First-principles data

Q: What does r2SCAN+D3(BJ)-ATM+SOC give for the (110) surface of orthorhombic BiAsSe (#62) (3.5 Å thick film) (remark: doubtful: it includes the strain energy of another functional's geometry)?
A: The E_surf is 0.37 J/m².

Q: What does PBEsol give for the (010) surface of orthorhombic RbNa₂AuO₂ (#58) (10.1 Å thick film)?
A: The E_surf is 0.45 J/m².

Q: What does PBEsol give for the (0001) surface of trigonal AsTe₂ (#164) (10.9 Å thick film)?
A: The E_surf is 0.38 J/m².

Q: What does rev-vdW-DF2 give for the (101) surface of Hf3Ru2Ir (P4/mmm) (9.2 Å film) (remark: doubtful: it includes the strain energy of another functional's geometry)?
A: The E_surf is 2.74 J/m².

Task: estimate the SG4 result for the (101̄0) surface of hexagonal Ba₂Au₆Ge₃ (#189) (20.5 Å thick film) (remark: doubtful: it includes the strain energy of another functional's geometry).
Answer: E_surf 0.59 J/m²

Task: estimate the r2SCAN result for the (100) surface of CdSnZn2Te4 (C2/m) (6.8 Å film).
Answer: E_surf 0.28 J/m²

Q: What does HSE12s give for the (010) surface of orthorhombic MgCd₂S₃ (#36) (10.6 Å thick film) (remark: doubtful: it includes the strain energy of another functional's geometry)?
A: The E_surf is 0.46 J/m².

Q: What does Stillinger-Weber (force field) give for the (112̄0) surface of rhombohedral CdHg₃S₂Te₂ (#160) (10.9 Å thick film)?
A: The E_surf is 0.50 J/m².

Task: estimate the PBEsol result for the (110) surface of tetragonal Y₅Bi₄Se (#87) (6.9 Å thick film).
Answer: E_surf 0.88 J/m²

Task: estimate the HSE06 result for the (101̄0) surface of hexagonal Pt₅Al (#189) (8.3 Å thick film) (remark: doubtful: it includes the strain energy of another functional's geometry).
Answer: E_surf 1.97 J/m²

Q: What does LDA give for the (100) surface of CsGaP (Immm) (5.8 Å film) (remark: doubtful: it includes the strain energy of another functional's geometry)?
A: The E_surf is 0.75 J/m².

Task: estimate the PBEsol result for the (010) surface of monoclinic MgHgSe₂ (#8) (8.6 Å thick film).
Answer: E_surf 0.32 J/m²

Q: What does BEEF-vdW give for the (100) surface of monoclinic Ir₃Zn₇ (#12) (13.3 Å thick film) (remark: doubtful: it includes the strain energy of another functional's geometry)?
A: The E_surf is 1.58 J/m².

Q: What does HSE06 give for the (11-20) surface of YRhAl4Ge2 (R-3m) (10.2 Å film) (remark: doubtful: it includes the strain energy of another functional's geometry)?
A: The E_surf is 1.35 J/m².

Task: estimate the r2SCAN result for the (110) surface of cubic Hf₂FeCu (#225) (6.7 Å thick film).
Answer: E_surf 1.98 J/m²

Q: What does PET-OMat-S (machine-learned potential) give for the (010) surface of monoclinic Ir₇Rh₃ (#12) (7.6 Å thick film)?
A: The E_surf is 2.77 J/m².

Task: estimate the vdW-DF-C09 result for the (112̄0) surface of rhombohedral Cd₄ZnO₅ (#160) (7.0 Å thick film) (remark: doubtful: it includes the strain energy of another functional's geometry).
Answer: E_surf 1.08 J/m²

Task: estimate the r2SCAN result for the (112̄0) surface of trigonal ZrPd₂O₆ (#162) (5.1 Å thick film).
Answer: E_surf 1.54 J/m²

Q: What does LDA give for the (100) surface of YB2C (Pbam) (6.7 Å film) (remark: doubtful: it includes the strain energy of another functional's geometry)?
A: The E_surf is 2.92 J/m².

Q: What does AM05 give for the (112̄0) surface of rhombohedral Hg₃ZnSe₂Te₂ (#160) (6.6 Å thick film) (remark: doubtful: it includes the strain energy of another functional's geometry)?
A: The E_surf is 0.18 J/m².

Q: What does PBEsol give for the (001) surface of orthorhombic FeAl (#74) (12.2 Å thick film)?
A: The E_surf is 1.91 J/m².

Q: What does optPBE-vdW give for the (100) surface of Pt2PdNi6 (P42/mnm) (3.8 Å film) (remark: doubtful: it includes the strain energy of another functional's geometry)?
A: The E_surf is 2.17 J/m².

Task: estimate the HSE06 result for the (100) surface of tetragonal Ir₈Co (#139) (4.0 Å thick film) (remark: doubtful: it includes the strain energy of another functional's geometry).
Answer: E_surf 2.74 J/m²

Q: What does r2SCAN+rVV10 give for the (100) surface of monoclinic TaNi₄Ga (#12) (6.4 Å thick film)?
A: The E_surf is 2.26 J/m².

Task: estimate the PBEsol result for the (101̄1) surface of hexagonal MgB₂ (10.6 Å thick film).
Answer: E_surf 2.01 J/m²

Q: What does LDA give for the (100) surface of orthorhombic Fe₃Ni₂ (#53) (8.0 Å thick film) (remark: doubtful: it includes the strain energy of another functional's geometry)?
A: The E_surf is 3.00 J/m².

Q: What does HSE06 give for the (100) surface of tetragonal Ir₈Pt (#139) (4.1 Å thick film) (remark: doubtful: it includes the strain energy of another functional's geometry)?
A: The E_surf is 3.17 J/m².

Task: estimate the r2SCAN result for the (100) surface of monoclinic MgGaAs (#5) (11.1 Å thick film).
Answer: E_surf 0.55 J/m²

Q: What does PBEsol give for the (001) surface of orthorhombic UTcC₂ (#62) (16.4 Å thick film)?
A: The E_surf is 3.00 J/m².

Task: estimate the r2SCAN result for the (110) surface of cubic Y₂RuNi (#225) (7.1 Å thick film).
Answer: E_surf 1.49 J/m²

Q: What does LDA give for the (001) surface of monoclinic AlNbO₄ (#13) (4.9 Å thick film) (remark: doubtful: it includes the strain energy of another functional's geometry)?
A: The E_surf is 1.54 J/m².

Task: estimate the LDA result for the (010) surface of orthorhombic CuPS (#62) (8.8 Å thick film) (remark: doubtful: it includes the strain energy of another functional's geometry).
Answer: E_surf 0.66 J/m²